DFT results

SrZn$_{2}$AlSi (strontium zinc aluminum silicide) (space group I4mm), (100) surface plane, 6.4 Å thin film
functional: DFT (r2SCAN)
surface energy: 1.0 J/m2

FeCu8 (space group I4/mmm), (100) surface, 7.6 Å film
functional: DFT (PBEsol)
remark: not the ground state
surface energy: 2.0 J/m2

YPt$_{2}$Cu intermetallic (space group I4/mmm), (100) surface plane, 8.2 Å thin film
functional: r2SCAN+SOC
surface energy: 1.6 J/m2

Ti$_{3}$Ru intermetallic (space group Cmcm), (010) surface plane, 13.3 Å thin film
functional: DFT (r2SCAN)
surface energy: 2.1 J/m2

Hg3STe2 (space group Cmc21), (010) surface, 11.5 Å film
functional: DFT (PBEsol)
surface energy: 0.2 J/m2

TaRu2Ge (space group I4/mmm), (100) surface, 4.1 Å film
functional: PET-OMAD-S (machine-learned potential)
surface energy: 2.2 J/m2

Tl$_{2}$MnSnCl$_{6}$ (thallium manganese tin chloride) (space group R-3), (11-20) surface plane, 7.4 Å thin film
functional: r2SCAN+rVV10
remark: not the ground state; doubtful: it includes the strain energy of another functional's geometry
surface energy: 0.2 J/m2

TiCoAl intermetallic (space group Cmcm), (110) surface plane, 10.9 Å thin film
functional: hybrid DFT (HSE06)
remark: doubtful: it includes the strain energy of another functional's geometry
surface energy: 2.6 J/m2